Calculated properties

According to PET-OMAD-S (machine-learned potential), Ge2SnS2Te (P3m1) has a minimum optical phonon frequency ω_min at the Γ point (imaginary modes negative) of 48.85 1/cm.
According to SevenNet-0+D3(BJ) (machine-learned potential), Sc4S3O4 (Amm2) has a minimum optical phonon frequency ω_min at the Γ point (imaginary modes negative) of 72.58 1/cm.
At the rVV10 level, InSiTe3 (P-31m) (+2.4% (0001) biaxial strain, out-of-plane dimension fixed) shows a minimum optical phonon frequency ω_min at the Γ point (imaginary modes negative) of 26.86 1/cm.
At the DFT-r2SCAN level, Be3Hg2ZnSe6 (P3m1) (fixed Be3Hg2ZnS6 cell) shows a minimum optical phonon frequency ω_min at the Γ point (imaginary modes negative) of -31.24 1/cm.
According to r2SCAN+D3(BJ), γ-InSe (R3m) has a minimum optical phonon frequency ω_min at the Γ point (imaginary modes negative) of 40.46 1/cm, a mean κ_lat (T = 300 K) of 8.724 W/(m K), a lattice thermal conductivity perpendicular to the c axis at 300 K of 12.30 W/(m K), a c-axis component of the lattice thermal conductivity tensor at 300 K of 1.579 W/(m K) and a Tr(κL)/3 at 300 K with zero isotopic mass variance of 8.911 W/(m K). Experiment gives it a thermal conductivity of 1.74 W/(m K) (γ, along c), a thermal conductivity of 10.42 W/(m K) (γ, in the basal plane) and a thermal conductivity of 0.76 W/(m K) (γ, along c).
At the DFT-PBEsol level, BaPtSO6 (P312) shows a minimum optical phonon frequency ω_min at the Γ point (imaginary modes negative) of 91.74 1/cm, a relative permittivity εr (electronic contribution, averaged over directions) of 4.679, a mean long-wavelength refractive index of 2.163 and an optical anisotropy Δn (ne − no) of -0.448.
At the PET-MAD-S 1.6 (machine-learned potential) level, B7P2As3Sb2 (R3m) shows a minimum optical phonon frequency ω_min at the Γ point (imaginary modes negative) of 63.77 1/cm.
According to DFT-r2SCAN, chalcopyrite CuGaS2 (I-42d) has a minimum optical phonon frequency ω_min at the Γ point (imaginary modes negative) of 83.68 1/cm.
According to MACE-MPA-0 (machine-learned potential), MgHg3RhNi (C2/m) has a minimum optical phonon frequency ω_min at the Γ point (imaginary modes negative) of 25.93 1/cm.
At the PET-OMAD-S (machine-learned potential) level, VMoN (P4/nmm) shows a minimum optical phonon frequency ω_min at the Γ point (imaginary modes negative) of 96.85 1/cm.
At the MACE-MPA-0+D3(BJ) (machine-learned potential) level, ZnSnS3 (R-3) shows a minimum optical phonon frequency ω_min at the Γ point (imaginary modes negative) of 58.68 1/cm.
According to DFT-PBEsol, Sc2HfC2 (Immm) has a minimum optical phonon frequency ω_min at the Γ point (imaginary modes negative) of 140.6 1/cm.
At the Stillinger-Weber (force field) level, Zn4Se3Te (Cm) shows a minimum optical phonon frequency ω_min at the Γ point (imaginary modes negative) of 77.60 1/cm.
At the PET-OMat-S (machine-learned potential) level, Ti4Bi2Sb5As (Amm2) (+2.4% equibiaxial strain in (010)) shows a minimum optical phonon frequency ω_min at the Γ point (imaginary modes negative) of 54.85 1/cm.
At the DFT-PBEsol level, TiSe2 (Pbcn) (-1.6% equibiaxial strain in (001)) shows a minimum optical phonon frequency ω_min at the Γ point (imaginary modes negative) of 70.40 1/cm.
According to DFT-r2SCAN, BaAu2Bi2 (P21/m) (fixed BaAu2Sb2 cell) has a minimum optical phonon frequency ω_min at the Γ point (imaginary modes negative) of 30.97 1/cm.
At the PET-OMAD-S (machine-learned potential) level, CsNa2BN2 (I4/mmm) shows a minimum optical phonon frequency ω_min at the Γ point (imaginary modes negative) of 97.95 1/cm, a mean κ_lat (T = 300 K) of 1.985 W/(m K), a lattice thermal conductivity perpendicular to the c axis at 300 K of 2.348 W/(m K), a c-axis component of the lattice thermal conductivity tensor at 300 K of 1.259 W/(m K) and a Tr(κL)/3 at 300 K with zero isotopic mass variance of 1.984 W/(m K).
According to DFT-PBEsol, BNbO4 (I-4) has a minimum optical phonon frequency ω_min at the Γ point (imaginary modes negative) of 35.88 1/cm, a relative permittivity εr (electronic contribution, averaged over directions) of 2.833, a mean long-wavelength refractive index of 1.683 and an optical anisotropy Δn (ne − no) of 0.000.
At the DFT-r2SCAN level, PtFe2 (Fm-3m) shows a minimum optical phonon frequency ω_min at the Γ point (imaginary modes negative) of 167.4 1/cm.
According to DFT-r2SCAN, SrCaRh4Sn4 (Cmmm) (under uniaxial strain of +1.5% in the [001] direction) has a minimum optical phonon frequency ω_min at the Γ point (imaginary modes negative) of 55.35 1/cm.
According to DFT-PBEsol, SnSi3 (P-3m1) has a minimum optical phonon frequency ω_min at the Γ point (imaginary modes negative) of 46.51 1/cm.
At the DFT-HSE06 level, YWO4 (Cmmm) (-1% equibiaxial strain in (001)) shows a minimum optical phonon frequency ω_min at the Γ point (imaginary modes negative) of -29.03 1/cm.
At the PET-OMAD-S (machine-learned potential) level, PdInAgCu (P4mm) shows a minimum optical phonon frequency ω_min at the Γ point (imaginary modes negative) of 103.4 1/cm.
According to SevenNet-l3i5 (machine-learned potential), HfV2SiC4 (P3m1) (on the lattice of HfCr2SiC4) has a minimum optical phonon frequency ω_min at the Γ point (imaginary modes negative) of 56.17 1/cm.
According to PET-MAD-S 1.6 (machine-learned potential), Sn4SSeTe2 (Pmm2) has a minimum optical phonon frequency ω_min at the Γ point (imaginary modes negative) of -114.0 1/cm.
According to DFT-PBEsol, Zr3Mo (Immm) has a minimum optical phonon frequency ω_min at the Γ point (imaginary modes negative) of -52.94 1/cm.
According to DFT-r2SCAN, Sn3Ge2SiN8 (R3m) (at 1.5 GPa) has a minimum optical phonon frequency ω_min at the Γ point (imaginary modes negative) of 95.86 1/cm, a mean κ_lat (T = 300 K) of 20.82 W/(m K), a lattice thermal conductivity perpendicular to the c axis at 300 K of 19.31 W/(m K), a c-axis component of the lattice thermal conductivity tensor at 300 K of 23.84 W/(m K) and a Tr(κL)/3 at 300 K with zero isotopic mass variance of 21.64 W/(m K).
According to PET-OMAD-S+D3(BJ) (machine-learned potential), TaSe2H (R3m) has a minimum optical phonon frequency ω_min at the Γ point (imaginary modes negative) of 157.1 1/cm.
At the BLYP+U level, HfTiN2O (I4mm) (+0.8% equibiaxial strain in (110)) shows a minimum optical phonon frequency ω_min at the Γ point (imaginary modes negative) of 171.0 1/cm, a relative permittivity εr (electronic contribution, averaged over directions) of 6.481 and a mean long-wavelength refractive index of 2.546.
At the BLYP+D3(BJ) level, Ba2MgS2Br2 (I4/mmm) shows a minimum optical phonon frequency ω_min at the Γ point (imaginary modes negative) of 60.10 1/cm.
According to DFT-HSE06, SrAgSi3 (I4mm) (+2.4% equibiaxial strain in (110)) has a minimum optical phonon frequency ω_min at the Γ point (imaginary modes negative) of 83.04 1/cm.
According to DFT-r2SCAN, MgGeAs2O8 (C2/m) has a minimum optical phonon frequency ω_min at the Γ point (imaginary modes negative) of 152.6 1/cm, a relative permittivity εr (electronic contribution, averaged over directions) of 3.296 and a mean long-wavelength refractive index of 1.815.